First-principles data

We ran HSE06@PBE on Ge4S2SeTe (Cm) and found that its calculated lowest direct band-gap energy E$_{dir}$ is 1.282 eV.

When the (010) surface plane of MgCdHgTe$_{3}$ (Imm2) (film 9.2 angstroms in thickness) is calculated with HSE06@PBE, the calculated lowest direct band-gap energy E$_{dir}$ is 1.989 eV.

When bulk TiO2 (rutile, P42/mnm) is measured, the smallest direct gap is 3.2 eV. We ran LDA on the (100) surface of rutile TiO2 (P42/mnm) (11.5 Å film) and found that its calculated lowest direct band-gap energy E$_{dir}$ is 2.043 eV.

We ran r2SCAN on YSc$_{4}$N$_{5}$ (I4/m) and found that its calculated lowest direct band-gap energy E$_{dir}$ is 1.023 eV.

When the (10-10) surface of K2Pb2Si2O7 (P-3) (5.0 Å film) is calculated with HSE06+D3(BJ), the calculated lowest direct band-gap energy E$_{dir}$ is 4.352 eV.

When BiSbBr$_{6}$ (R3) is calculated with LDA, the calculated lowest direct band-gap energy E$_{dir}$ is 2.267 eV.

When a sheet of PbSnS2 (P21/m) (3 layers) is calculated with rev-vdW-DF2 (remark: doubtful: the cells may differ in a second way, such as a distortion that only some of them made, so their differences needn't come from the stated change), the calculated lowest direct band-gap energy E$_{dir}$ is 1.217 eV.

As measured, bulk MgO (magnesia, Fm-3m) has a band gap of 7.8 eV. When the (110) surface plane of B3 magnesium oxide (film 8.0 angstroms in thickness) is calculated with r2SCAN+rVV10, the calculated lowest direct band-gap energy E$_{dir}$ is 3.667 eV.